First-principles data

hybrid DFT (HSE06) gives V_S–N_S vacancy–substitution complex, coplanar, in isolated monolayer 2H-MoS2 a highest stable charge of 0.00 e and a lowest stable charge of -1 e.

ωB97M-V without VV10//ωB97X-D3(BJ) gives gaseous SiFBr2 (name: dibromofluorosilyl radical) (remark: not checked against measurements) a mean static electronic polarizability of 10.6 Å³.

scalar-relativistic r²SCAN predicts that an isolated neutral Na–Tc atom pair (stationary Na atom bombarded by Tc at the stated lab energy, classical treatment, repulsive wall only, lowest state found) (remark: not checked against measurements) has a nuclear stopping cross section (at 526 eV) of 555 eV Å², a nuclear stopping cross section (at 1578 eV) of 942 eV Å², a nuclear stopping cross section (at 5259 eV) of 1550 eV Å² and a nuclear stopping cross section (at 15776 eV) of 2200 eV Å².

TASK gives C occupying one Si site near the interface between (1-100)-oriented 4H-SiC and its SiO2 overlayer (2.0 Å inside the 4H-SiC as measured from interface 1, site with 4 bonds to C) (remark: one site in one model; one charge is only metastable; includes a wider rearrangement of the stack; the same calculation in HSE06 missed its lab check) a transition level above valence band of 4H-SiC (+2/+1) of -1.76 eV.

PBEsol on r²SCAN geometries predicts that Sb on S's site at the I2 stacking fault on (0001) in CdS (space group P63mc) (charge -1) (remark: not checked against measurements) has a segregation energy (on the site nearest the fault plane, negative if bound, from the side of the polar fault on which the guest's energy is lower) of 0.008 eV and a segregation energy (on the lowest site near the fault, negative if bound, from the side of the polar fault on which the guest's energy is lower) of -0.009 eV.

optB88-vdW//rev-vdW-DF2 gives the elementary step cyclo[CH(SiH)CHCHCHCH]* ⟶ cyclo[CH(Si)CHCHCHCH]* + H* on the Ru/Si-terminated (110) facet of RuSi in the CsCl structure (remark: not checked against measurements) a reaction energy (each species adsorbed separately) of 0.40 eV.

ωB97X-D3(BJ) predicts that gaseous Zn(allyl)Cl (name: (allyl)chlorozinc) has a zero-point energy of 1.945 eV.

detailed balance with unit sticking on optB88-vdW//rev-vdW-DF2 predicts that SiClI3/NbSi2(10-12) (Si-terminated) (remark: the same calculation in rev-vdW-DF2 missed its lab check on binding energies) has a log10 of the desorption rate constant in s⁻¹ (200 °C) of 8.4, a log10 of the desorption rate constant in s⁻¹ (300 °C) of 9.8 and a log10 of the desorption rate constant in s⁻¹ (400 °C) of 10.8.

DFT (r2SCAN) gives interstitial Cu in α-quartz SiO2 (space group P3221) (in its lowest form at each charge) (remark: a doubtful state; not checked against measurements) a relaxation volume (charge -1, Fermi level at the valence band top) of 36.7 Å³, a relaxation volume (charge -1, Fermi level at the conduction band bottom) of 21.8 Å³, a slope of the formation energy with tensile biaxial strain in the (001) plane (charge -1, Fermi level at the valence band top) of -234 meV/%, a slope of the formation energy with tensile strain under uniaxial stress along [100] (charge -1, Fermi level at the valence band top, minimum over orientations) of -100 meV/% and a slope of the formation energy with tensile strain under uniaxial stress along [100] (charge -1, Fermi level at the valence band top, maximum over orientations) of -93 meV/%.

r²SCAN ΔSCF on r²SCAN+rVV10 geometries predicts that a Cl atom (in AlCl2; bonded to Al; Cl-Al 2.12 Å) of reacted AlCl3 (split into AlCl2 (on O) and Cl (on Mo)) on Mo(110), with half a layer of O in threefold hollows (2×1) (coverage 0.89 per nm²) (remark: not checked against measurements; other products may be lower) has a core-level Cl 2p3/2 binding-energy shift (relative to Cl bonded to Al in gaseous AlCl3, after adding the adsorbate-free surface's work function) of -2.36 eV, an initial-state part of the Cl 2p3/2 shift (relative to Cl bonded to Al in gaseous AlCl3, after adding the adsorbate-free surface's work function) of -0.17 eV and a final-state (screening) part of the Cl 2p3/2 shift (relative to Cl bonded to Al in gaseous AlCl3, after adding the adsorbate-free surface's work function) of -2.19 eV.

CCSD(T)//ωB97X-D3(BJ) predicts that O⁻ formation from gaseous ReOBr by electron-induced ion-pair dissociation, leaving ReBr⁺ (remark: not checked against measurements; some of this molecule's thresholds have a large triples correction; includes a large, rough spin-orbit shift) has a thermochemical threshold energy at 0 K of 12.96 eV.

DFT (r2SCAN) gives the Σ29 (423)[11-2] symmetric tilt grain boundary in rock-salt MgO (remark: not checked against measurements) a grain boundary energy of 2.413 J/m² and an excess volume per area of 0.61 Å.

DFT-PBEsol gives polar orthorhombic (Pca21) Hf0.5Zr0.5O2 with Mo on 12.5% of the cation sites and compensating vacancies on 6.25% of the cation sites (stress-free, one quasi-random Zr14Hf12Mo4O64 cell, single domain, axis 1 the long one and 3 along the polarization as counted from fluorite) (remark: not checked against measurements; uncertain, as one strain is very soft) a piezoelectric constant d31 of -8.6 pm/V, a piezoelectric constant d32 of -0.2 pm/V, a piezoelectric constant d15 of -7.4 pm/V and a piezoelectric constant d24 of 7.9 pm/V.

PBE0-D3(BJ)//ωB97X-D3(BJ) predicts that Br⁻ formation from gaseous GeBr2I by electron-induced ion-pair dissociation, leaving GeBrI⁺ (remark: not checked against measurements) has a thermochemical threshold energy at 0 K of 7.60 eV.

hybrid DFT (HSE06) gives P at the Si position (P_{Si}) in zircon-type HfSiO4 (charge -2, spin 1/2, about C1 symmetry, nucleus: O with 1 Si at 1.67 Å and 2 Hf at 2.10 to 2.12 Å, 2.72 Å from the atom with the most spin) (remark: this charge is never the stable one) a net p spin on the atom (in its PAW sphere) of 0.008 electrons.

ωB97M-V/C-PCM//B3LYP-D4 predicts that the hydrolytic cleavage of the Si-Si bond of Si(SiH3)2(OH)-SiH3 in liquid water (cluster model for Si) (model with 4 extra explicit waters, reacting associatively in pure water) (remark: this method missed its lab check; in ωB97M-V/SMD it lies below a neighboring minimum, so is no barrier from that side) has a Gibbs energy of the second transition state relative to the separated reactants (H transfer, 25 °C) of 105.0 kJ/mol and a Gibbs energy of the fourth transition state relative to the separated reactants (2 H transfers, 25 °C) of 102.2 kJ/mol.